{"formula": "W2RhIr", "sg": "Pmmm", "xc": "r2SCAN", "calculated band gap [eV]": 0.00}
{"formula": "La2ZrIr4Ge3", "sg": "P-4m2, #115", "xc": "r2SCAN", "imaginary part of the dielectric constant due to interband transitions at 0.5 eV": 37, "imaginary part of the dielectric constant due to interband transitions at 0.75 eV": 31, "imaginary part of the dielectric constant due to interband transitions at 1 eV": 26, "imaginary part of the dielectric constant due to interband transitions at 1.25 eV": 19, "imaginary part of the dielectric constant due to interband transitions at 1.5 eV": 16, "imaginary part of the dielectric constant due to interband transitions at 2 eV": 14}
{"formula": "MgSe2O6F2", "sg": "P-3, #147", "xc": "HSE06", "calculated direct band gap [eV]": 6.05, "calculated SOC-corrected band gap [eV]": 5.91}
{"formula": "Lu3SCl7", "sg": "P3m1", "xc": "r²SCAN+rVV10 shifted to the HSE06 gap", "refractive index in the long-wavelength limit": 1.85, "clamped-ion dielectric permittivity ε(∞)": 3.43, "optical constant n at 589 nm": 1.89, "static electronic birefringence": 0.062, "birefringence at a wavelength of 589 nm": 0.069, "Vd": 33}
{"formula": "Li2O2", "sg": "C2/m, #12", "xc": "r2SCAN", "elastic stiffness constant C11 [GPa]": 117, "elastic stiffness constant C12 [GPa]": 59.1, "elastic stiffness constant C13 [GPa]": 38.3, "elastic stiffness constant C22 [GPa]": 127, "elastic stiffness constant C23 [GPa]": 37.2, "elastic stiffness constant C33 [GPa]": 146}
{"formula": "CdIn2I2Cl2", "sg": "C2/m, #12", "xc": "r²SCAN+rVV10", "hull distance [meV per atom]": 38, "cohesion energy [eV/atom]": 2.61, "mass density [g/cm^3]": 4.83, "formation energy with SOC [eV/atom]": -0.861}
{"formula": "KCu2Se2", "sg": "I4/mmm, #139", "xc": "r2SCAN", "CIE L*": 50, "CIELAB a*": -15, "CIE 1976 b* coordinate": 14, "CIELAB chroma C*": 20}
{"formula": "Rb2BaV3F12", "sg": "C2/m, #12", "xc": "HSE06", "maximum magnitude of the atomic-sphere moment μ(V) [μB]": 1.90}